DFT results

DFT (r2SCAN) run on KAgNaIrH6 in F-43m finished: electron effective mass m* = 0.53 m_0
DFT (PBEsol) run on Rb2BeO2 in I4/mmm, no. 139 finished: mh* (harmonic average over directions) = 2.095 m_0, Hill-averaged shear modulus GH = 10.64 GPa, VRH Young's modulus = 28.70 GPa, elastic constant C11 = 44.74 GPa, elastic constant C12 = 20.20 GPa